Calculated properties

Within LAK on r²SCAN geometries, an O atom (bonded to 1 In, 1 Ga and 1 Zn; 2.95 Å from the defect) at an O vacancy holding one H (charge -1; as H on metal; the missing O was bonded to 2 In, 1 Ga and 1 Zn; nearest metals In at 2.0 Å, In at 2.2 Å, Zn at 2.5 Å, Ga at 3.0 Å and Zn at 3.1 Å) in a-InGaZnO (In:Ga:Zn = 2:1:3) (remark: such values missed their lab check; a learned potential made the glass; metals trap two of the electrons, and in HSE06 such forms are almost never as stable as charge +1) is found to have a quadrupole coupling C_Q of ¹⁷O of 5.05 MHz.
The band of the symmetric B-H stretch of BH2 bonded to Si (one mode per cell) at the reacting site after the step BH3(g) → BH2* + H* (at two neighbouring top atoms (bare Si and bare Si)) on otherwise H-saturated Si(111) surface (1.2 nm² cell) was studied in r²SCAN+rVV10 (remark: the product may have lower forms), where its harmonic wavenumber equals 2560 cm-1, its anharmonic wavenumber (Morse estimate) equals 2461 cm-1 and its harmonic wavenumber with D in place of H equals 1853 cm-1.
Ga(Al)–Nᵢ in wurtzite AlN (space group P6₃mc, No. 186) (charge +2, spin 1/2, about C1 symmetry, nucleus: N with 4 Al at 1.83 to 1.90 Å, 3.7 Å from the atom with the most spin) was studied in HSE, where its principal ¹⁴N hyperfine value (smallest in size) equals 3.03 MHz, its principal ¹⁴N hyperfine value (middle in size) equals 3.07 MHz, its principal ¹⁴N hyperfine value (largest in size) equals 7.63 MHz and its core-polarization part of the isotropic ¹⁴N hyperfine coupling equals -1.37 MHz.
A Zn atom (bonded to 4 O at 1.92 to 2.03 Å) in amorphous In-Ga-Zn oxide (In:Ga:Zn = 5:1:6) (defect-free, quenched sample 5) was studied in r²SCAN with semicore states (remark: such values missed their lab check; a learned potential made the glass), where its quadrupole coupling C_Q of ⁶⁷Zn equals 18.8 MHz.
Within r²SCAN, an O atom (neighbours Ga at 1.96 Å (which has 5 O), In at 2.03 Å (4 O), In at 2.16 Å (5 O); 2.79 Å from the defect) at an O vacancy holding one H (charge +1; as H on metal; the missing O was bonded to 1 In and 2 Ga; nearest metals Ga at 1.9 Å, Ga at 1.9 Å, In at 2.4 Å, In at 3.4 Å and Ga at 3.5 Å) in amorphous In-Ga mixed oxide with a molar In-to-Ga ratio of 1:1 (remark: such values missed their lab check; a learned potential made the glass) is found to have a quadrupole coupling C_Q of ¹⁷O of 6.11 MHz and a field-gradient asymmetry η of 0.42.
Si migration along the fcc Al Σ11 (332)[11̄0] symmetric tilt GB was studied in GGA-PBEsol (remark: the same calculation in r2SCAN missed its lab check), where its segregation energy from its most stable site in bulk Al (negative if bound) equals -0.25 eV.
Within RPBE//rev-vdW-DF2, the reaction Al(CH₃)₂Cl* → Al(CH₃)Cl* + CH₃* on the Al/Co termination of CoAl(110) precovered by CH₃ at 6.6 per nm² (0.91 nm² cell) (remark: the barrier may be too high, as the path starts above the reactants' lowest state; the saddle has no imaginary mode on a rigid slab) is found to have an energy of the transition state relative to the gas-phase reactant of 2.24 eV and an energy of the transition state less that on the clean surface, both relative to the gas of 2.45 eV.
Within r²SCAN, the point defect Ce(Ta) in LiNbO3-type LiTaO₃ is found to have a Bader charge of the Ce atom (defect charge +3) of 2.40 e, a Bader charge of the Ce atom (defect charge +1) of 2.42 e, a Bader charge of the Ce atom (defect charge -1) of 2.41 e and a Bader charge of the Ce atom (defect charge -2) of 2.17 e.
Within r²SCAN with semicore states, a Ga atom (bonded to 5 O at 1.84 to 2.28 Å) in amorphous In-Ga mixed oxide with a molar In-to-Ga ratio of 1:5 (defect-free, quenched sample 7) (remark: such values missed their lab check; a learned potential made the glass) is found to have a quadrupole coupling C_Q of ⁷¹Ga of -27.7 MHz.
The reaction O-H* + Sb(OEt)3 → O-Sb(OEt)2* + EtOH (first ligand exchange) on hydroxylated monoclinic HfO₂(1̄11) surface with terminal and bridging OH densities of 2.3 and 2.3 nm⁻², respectively (1.31 nm² cell) was studied in r²SCAN+rVV10 (remark: other bonds change too), where its zero-point correction to the adsorption energy before reaction equals 0.03 eV and its zero-point correction to the reaction energy (from the separated reactants to the separated products) equals -0.02 eV.
The band of the bend of OH bonded to Si (one mode per cell) at the reacting site before the step Hf-O-H* + SiH(NMe2)3 → Hf-O-SiH(NMe2)2* + HNMe2 (earlier: HfCl4 binds at O-H and loses Cl as HCl, then H2O replaces the grafted group's Cl with OH, releasing HCl (three times)) on α-cristobalite SiO₂(101) slab bearing 4.9 single silanols (≡Si-OH) per square nanometer of surface (1.6 nm² cell) was studied in rev-vdW-DF2 (remark: not checked against measurements), where its infrared intensity (per cell, field normal to the surface) equals 25 km/mol.
a lone Co adatom on two epitaxial Ti monolayers strained to the in-plane lattice of the underlying Ta(110) was studied in transition-state theory on r²SCAN+rVV10 with PBEsol's prefactor (remark: not checked against measurements; functionals disagree on its spin; the added element's arrangement is assumed), where its rate per path of hopping in the easiest direction (25 °C) equals 1.8e+07 s⁻¹, its rate per path of hopping in the easiest direction (100 °C) equals 1.9e+08 s⁻¹, its rate per path of hopping in the easiest direction (250 °C) equals 2.9e+09 s⁻¹ and its rate per path of hopping in the easiest direction (400 °C) equals 1.3e+10 s⁻¹.
The band of the Ge-H stretch of GeH bonded to Ge and two Si (one mode per cell) at the reacting site before the step O-H* + Hf(NMe2)4 → O-Hf(NMe2)3* + HNMe2 on Si₀.₅Ge₀.₅(100) bearing OH at the Si end and H at the Ge end of each dimer, zigzagging along the dimer row (1.2 nm² cell) was studied in r²SCAN+rVV10 (remark: one random arrangement of the alloy), where its harmonic wavenumber equals 2035 cm-1, its anharmonic wavenumber (Morse estimate) equals 1954 cm-1 and its harmonic wavenumber with D in place of H equals 1449 cm-1.
Within optB88-vdW//rev-vdW-DF2, CH₂ adsorbed on Si-terminated MnP-structured RhSi(011) (b < a < c) precovered with 15.2 Si nm⁻² (1.58 nm² cell) (remark: the same calculation in rev-vdW-DF2 missed its lab check on clean surfaces; an adsorbed state may be short-lived) is found to have a formation energy (against CH4(g) and H2(g)) of 0.17 eV and a change in adsorption energy from the clean surface (positive if weaker) of -0.74 eV.
The point defect Au(Ga) in wurtzite GaN (charge +1, spin 3/2, about C3v symmetry, nucleus: Ga with 4 N at 1.93 to 1.95 Å, 3.24 Å from the atom with the most spin, mean of 6 alike) was studied in PBEsol on HSE06 geometries (remark: the isotropic part lacks core polarization), where its isotropic ⁶⁹Ga hyperfine coupling a equals -12.5 MHz and its axial ⁶⁹Ga hyperfine coupling b (A∥ = a + 2b) equals -1.01 MHz.
a Si dangling bond (backed by one Ge, one O and one Si) with As in place of the Si near the interface of HfO2/SiO2 on Si0.5Ge0.5(001) strained to Si (0.6 Å into the Si0.5Ge0.5 from interface 1, the upper (001) face of Si0.5Ge0.5 against SiO2) was studied in HSE (remark: one site in one model; one charge is only metastable; this method missed its lab check), where its transition level above valence band of Si0.5Ge0.5 (0/-1) equals 1.01 eV and its transition level above valence band of Si0.5Ge0.5 (0/-2) equals 0.87 eV.
V_O defect in amorphous In-Al oxide, In/Al = 2/1 (mean over sites) was studied in HISS (remark: a learned potential made the glass; leaves out levels buried in the valence band, so may be too shallow; some of its traps are shallow in r2SCAN, and may ionise in a larger cell), where its filled Kohn-Sham defect level relative to the conduction band minimum (charge 0) equals -1.48 eV.
the gas-phase conversion of VOCl₃ to VO(N(CH₃)₂)Cl₂ by SiH₃N(CH₃)₂ with SiH₃Cl as the byproduct was studied in CCSD(T)//ωB97X-D3(BJ) (remark: not checked against measurements; its basis overbinds saddles with such heavy atoms, so the barrier is probably too low), where its activation enthalpy at 298 K (from separated reactants, singlet path) equals 12.8 kJ/mol.
Within DD-PBE0 on HSE06 geometries, the point defect Be(In) in bixbyite In₂O₃ (charge 0, spin 1/2, on the In site with 6 O at a mean 2.19 Å, about C1 symmetry, nucleus: In with 6 O at 2.11 to 2.25 Å, 2.25 Å from the atom with the most spin) (remark: a lower, rearranged state exists) is found to have a quadrupole coupling eQVzz/h of ¹¹⁵In of 161 MHz and a net spin on the atom (in its Voronoi cell) of -0.005 electrons.
OH⁻-mediated Si–O bond scission in the SiO₂ model cluster SiF₃-OSi(OH)₃ in water (2 further explicit waters, etchant at 1 mol/L, associative path) was studied in DLPNO-CCSD(T)/CBS//B3LYP-D4 plus ωB97M-V/SMD solvation (remark: this method missed its lab check), where its Gibbs energy of the reactant complex relative to the separated reactants (25 °C) equals -32.6 kJ/mol, its Gibbs energy of the first transition state relative to the separated reactants (Si-O forms and H transfer, 25 °C) equals -17.6 kJ/mol, its Gibbs energy of the first intermediate relative to the separated reactants (adduct, 25 °C) equals -94.2 kJ/mol, its Gibbs energy of the second intermediate relative to the separated reactants (adduct, 25 °C) equals -52.4 kJ/mol, its Gibbs energy of the third transition state relative to the separated reactants (Si-O breaks and 2 H transfers, 25 °C) equals -7.6 kJ/mol and its Gibbs energy of the product complex relative to the separated reactants (25 °C) equals -88.3 kJ/mol.
Within rev-vdW-DF2, a bilayer of GaSe-type Ga2SSe (Se-Ga-Ga-S from the bottom) on GaSe in AbbA AccA stacking (sites lettered from the bottom, anions in capitals, strained to a common lattice) (remark: not checked against measurements; sensitive to the choice of valence shells) is found to have an energy relative to AbbA BaaB stacking of 63.15 meV per unit cell and an interlayer spacing between the facing atomic planes of 3.855 Å.
Within r²SCAN, a Zn atom (neighbours O at 1.89, 1.96 and 2.05 Å; H at 1.61 Å; nearest metal In at 2.93 Å; 1.61 Å from the defect) at interstitial H (charge -1; as H on metal; nearest metals Zn at 1.6 Å, In at 1.9 Å, In at 3.0 Å, In at 3.4 Å and In at 3.5 Å) in a-InGaZnO (In:Ga:Zn = 3:1:1) (remark: not checked against measurements; a learned potential made the glass; usually not the lowest form at this charge; without the cell's charged background, about 0.2 eV higher per unit of positive charge; with the core hole its sign may differ) is found to have an initial-state Zn 1s binding-energy shift (relative to its element's mean in the defect-free film) of 0.45 eV and an initial-state Zn 1s binding-energy shift (relative to the same atom without the defect) of 0.32 eV.
Within HSE06 ΔSCF on r²SCAN+rVV10 geometries, a C atom (in C4F3; bonded to C and F, and to O of the surface; C-C 1.34 Å, C-F 1.36 Å, C-surface O 1.26 Å) of reacted hexafluorobutadiene (split into 3 × F (on La) and C4F3 (on La and O)) on bare hexagonal La2O3(0001) (coverage 0.83 per nm²) (remark: not checked against measurements; other products may be lower; a little less sure, as it converged slowly) is found to have a core-level C 1s binding-energy shift (relative to C bonded to 2 F and C in gaseous C4F6) of -2.18 eV.
the reaction CH₂C* → CH₂* + C* on Al/Cu-terminated θ-CuAl₂(101) was studied in harmonic transition-state theory on RPBE//rev-vdW-DF2 (remark: the surface itself rearranges), where its log10 of the forward rate constant in s⁻¹ (200 °C) equals -5.5, its log10 of the forward rate constant in s⁻¹ (300 °C) equals -2.2, its log10 of the forward rate constant in s⁻¹ (400 °C) equals 0.1 and its log10 of the backward rate constant in s⁻¹ (300 °C, per site at unit coverages) equals 2.3.
Within HSE06 on r²SCAN geometries, a Ga atom (bonded to 5 O; 3.48 Å from the defect) at interstitial H (charge -1; as H on metal; nearest metals Zn at 1.6 Å, Zn at 1.7 Å, Zn at 2.8 Å, Ga at 3.0 Å and Zn at 3.1 Å) in amorphous Ga-Zn oxide (Ga:Zn = 2:1) (remark: such values missed their lab check; a learned potential made the glass; usually not the lowest form at this charge) is found to have a quadrupole coupling C_Q of ⁷¹Ga of -27.1 MHz.
the reaction Ru(C6H6)* → Ru(cyclo[CCHCHCHCHCH])* + H* on Ru(10-15) was studied in harmonic transition-state theory on rev-vdW-DF2 (remark: this method missed its lab check on barriers; an adsorbate's ring lies on the surface, and has nearly left its metal; the barrier may be too low, as DFT didn't follow the whole path), where its log10 of the backward rate constant in s⁻¹ (300 °C, per site at unit coverages) equals 5.7.
Within r²SCAN, an O vacancy with added H near the interface of amorphous Hf0.5Zr0.5O2 on amorphous SiO2 (1.2 Å into the amorphous Hf0.5Zr0.5O2 from interface 1) (remark: one site in one model; the passivant doesn't stay bonded at the defect; includes a wider rearrangement of the stack; the same calculation in HSE06 missed its lab check) is found to have a transition level above valence band of amorphous Hf0.5Zr0.5O2 (+3/+1) of 2.36 eV.
Within r²SCAN, yttrium diffusion via vacancies in OsAl (space group Pm3̄m, No. 221) (on Os's site, paired with a vacancy of Os, rich limits set by the pure elements or spontaneous vacancies, ignoring other compounds) (remark: this method missed its lab check; an upper bound; diffusion in real samples may be far faster) is found to have an activation energy of diffusion with equilibrium vacancies (Os-rich) of 3.98 eV and an activation energy of diffusion with equilibrium vacancies (Al-rich) of 3.09 eV.
CF₂C(OH)CHC(CF₃)OH on Al/Cu-terminated η2-CuAl(001) (axis setting b < c < a) was studied in optB88-vdW//rev-vdW-DF2 (remark: the same calculation in rev-vdW-DF2 missed its lab check), where its adsorption energy (negative if bound) equals -2.59 eV and its formation energy (against H2O(g), CH4(g), HF(g) and H2(g)) equals 7.35 eV.
The reaction Si-O + CH3OH → Si-OCH3 + H-O of one molecule with one Si-O bond in amorphous Si2N2O (at one 1.63 Å bond picked for a low transition state, with the attacked Si bonded to 3 O and 1 N, and the leaving O to 2 Si at an angle of 122° to the bond) was studied in r²SCAN+rVV10 (remark: this method missed its lab check on reaction energies; a learned potential made the glass; the attacked bond doesn't fully break), where its free energy of reaction (each gas at 1 bar, 25 °C) equals 0.10 eV, its free energy of reaction (each gas at 1 bar, 400 °C) equals 0.82 eV and its free energy of reaction (each gas at 1 bar, 900 °C) equals 1.74 eV.
Br/GaAs(110) with 4.4 Br atoms nm⁻² adsorbed on the originally clean surface (1.35 nm² cell) was studied in r²SCAN+rVV10 (remark: a rebuilt layer, which a real surface needn't reach; this method missed its lab check on level shifts), where its shift of the vacuum level from the unmodified surface (against the potential deep in the slab) equals 0.77 eV.
The reaction Si-H + NH3 → Si-NH2 + H2 of one molecule with one Si-H bond in a-Si:H with C_H = 10 at.% (simulation cell: H₁₂Si₁₀₈) (at one 1.51 Å bond picked for a low product, with the attacked Si bonded to 1 H and 3 Si, and the leaving H to 1 Si) was studied in r²SCAN+rVV10 (remark: not checked against measurements; a learned potential made the glass; some cells of the glass have a lower form), where its energy of the molecule beside the bond before it reacts (relative to the free gas and the empty glass) equals -0.01 eV.